We ran TASK on CsAuSe2 in P4/mbm (at 2 GPa) and found that its reciprocal of the direction-averaged inverse hole effective mass is 1.076 m₀.

When A7 P in R-3m (-3% biaxial strain in the (0001) plane) is calculated with DFT (LDA), the optical reflectivity at a wavelength of 589 nm is 60.62 %, the n at 589 nm is 4.621, the k (589 nm) is 3.917, the n at 193 nm is 1.044 and the k (193 nm) is 3.189. When unstrained P (white, cubic, I-43m) is measured, the refractive index is 2.1463.

We ran r2SCAN+D4 on HgF in P63mc (remark: doubtful: it includes the strain energy of another functional's geometry) and found that its heat of formation is -1.01 eV/atom. Measurements on Hg2F2 (I4/mmm) find a formation enthalpy of -485 kJ/mol (298 K).

We ran DFT (LDA) on Nb (shear strain of +5.4% between the [110] and [001] directions) and found that its calculated band gap is 0.00 eV. In the lab, unstrained Nb (Im-3m) shows a band gap of 0 eV (a metal, no gap).

When ZnCr in P4/nmm, tetragonal (↑↓↑↓ spin order) is calculated with DFT (r2SCAN), the maximum atom-resolved spin moment is 0.000 Bohr magnetons and the E − E(FM start) is 0.000 meV per Cr atom.

When Ni3Pd2GeSi3 in Amm2, orthorhombic (shear strain of +1.2% between the [010] and [100] directions) is calculated with DFT-PBEsol (remark: doubtful), the mean density of states in a window of roughly ±0.2 eV centred on EF is 0.331 states/eV per atom.

We ran hybrid DFT (HSE06) on AgKO2 in Pmmm, orthorhombic (-1% biaxial strain parallel to (001)) and found that its longest center-to-vertex distance in the O coordination polyhedron is 1.989 Å and its strain component in the direction normal to (001) is 0.497 %.

When W6Mo in C2/m, monoclinic (P = 6 GPa) is calculated with DFT-PBEsol, the V/N is 15.3 A^3/atom.

When Ti3Se4 in C2/m (+1.5% uniaxial strain along [001]) is calculated with PBEsol+DMFT, the maximum long-time d-shell magnetic moment in the paramagnetic phase is 0.441 Bohr magnetons, the largest instantaneous d-shell magnetic moment is 1.597 Bohr magnetons and the effective mass enhancement is 1.356.

When BiCoTi6 in Pm-3, cubic (P = 6 GPa) is calculated with r2SCAN+SOC, the V/N is 15.8 A^3/atom.

We ran MACE-MPA-0 (machine-learned potential) on EuFCl in P4/nmm, tetragonal and found that its V/N is 19.1 A^3/atom.

When CuCo2Ca2O5 in Amm2, orthorhombic (+2% biaxial strain parallel to (001)) is calculated with DFT (r2SCAN), the calculated band gap is 0.00 eV.

When antiperovskite Cu4N in Pm-3m is calculated with DFT (r2SCAN), the mean density of states in a window of roughly ±0.2 eV centred on EF is 0.333 states/eV per atom, the G_VRH is 55.59 GPa, the Young's modulus (Voigt–Reuss–Hill average) is 149.3 GPa, the C11 is 270.1 GPa, the C12 is 103.3 GPa and the C44 is 42.14 GPa.

We ran DFT-PBEsol on Cd2Cu2Ba2Te5 in P1, triclinic and found that its V/N is 30.3 A^3/atom.

We ran mBJ on K5AgO2Po in P4/mmm and found that its electron band mass is 0.60 m₀.

We ran MACE-MPA-0 (machine-learned potential) on ZnPbS2O8 in P-3, trigonal and found that its C44 is 12.86 GPa, its Poisson's ratio (Voigt–Reuss–Hill average) is 0.319, its longitudinal sound speed in the polycrystalline material is 3.655 km s⁻¹, its polycrystalline shear wave velocity is 1.884 km s⁻¹ and its elastic-constant Debye temperature TD is 264.8 K.